ReSTe (F$\bar{4}$3m), germanium substituting for rhenium (GeRe), site fraction 1/16 | PBEsol+SOC (remark: doubtful) | net spin moment of the cell: 0.075 μB | largest spin moment on one atom: 0.015 μB
cadmium iodide (CdI$_2$), sulfur substituting for iodine (SI) in a sheet, site fraction 1/24 | LDA | net spin moment of the cell: 1 μB | largest spin moment on one atom: 0.628 μB
KFeTi2O6 (C2/c), F substituting for O (site 3 of 3), 1 in 24 | r²SCAN+rVV10 (remark: not the ground state) | net spin moment of the cell: 19 μB | largest spin moment on one atom: 3.783 μB
selenium dioxide (SeO$_2$) (P2$_1$2$_1$2$_1$), phosphorus substituting for oxygen (PO) (1-fold site), site fraction 1/16 | rVV10 | net spin moment of the cell: 1 μB | largest spin moment on one atom: 0.493 μB
Ag2Cu2TiS4 (I-42m), Al substituting for Ti, 1 in 4 | LDA (remark: doubtful: the moment doesn't fit the electron count, so bands are partly filled on this k-mesh) | net spin moment of the cell: 0.507 μB | largest spin moment on one atom: 0.044 μB
Cs$_2$KRhCl$_6$ (Fm$\bar{3}$m), neutral cesium vacancy (VCs), supercell of 40 atoms | r²SCAN+D3(BJ) | net spin moment of the cell: 1 μB | largest spin moment on one atom: 0.160 μB
zinc-blende beryllium sulfide, tin substituting for sulfur (SnS), site fraction 1/16 | PBEsol | net spin moment of the cell: 2 μB | largest spin moment on one atom: 0.226 μB
Mg2C (Fm-3m), W substituting for Mg, 1 in 32 | PBEsol (remark: doubtful: the moment doesn't fit the electron count, so bands are partly filled on this k-mesh) | net spin moment of the cell: 0.879 μB | largest spin moment on one atom: 0.289 μB